r2SCAN+U predicts that MnAsO4 (Pnc2) has a valence-band separation Ev1 − Ev2 within the VBM spin channel of 0.12 eV.

r2SCAN+U gives strontium calcium nickel fluoride (SrCaNiF6) (P-31c) a valence-band separation Ev1 − Ev2 within the VBM spin channel of 0.00 eV and a magnitude of the VBM offset between spin channels of 0.16 eV.

r2SCAN+U predicts that strontium iron iridium oxide (SrFeIrO6) (P312) has a valence-band separation Ev1 − Ev2 within the VBM spin channel of 0.01 eV.

DFT (r2SCAN) predicts that lithium neptunium selenide (Li7NpSe6) (R3) has a valence-band separation Ev1 − Ev2 within the VBM spin channel of 0.01 eV.